Computed values

beta-gallium mononitride by HSE06@PBE -> calculated bandgap 3.04 eV; vs measured: band gap = 3.23 eV (cubic, 300 K)
SnO2 (P3121), (0001) surface, 10.4 Å film by GGA-PBEsol -> ionization energy 7.34 eV; vs measured: SnO2 (P42/mnm): ionisation energy = 8.6 eV
hexagonal MoSeTe (P6₃mc, hexagonal), 2D slab, 2 monolayers by r²SCAN (remark: doubtful) -> electron affinity χ 3.42 eV
cubic metallic rhodium (Rh) (Fm3̄m, cubic), (110) surface plane, 4.0 Å slab by GGA-PBE -> density of electronic states g(E) within roughly 0.2 eV on either side of the Fermi level 2.101 states/eV per atom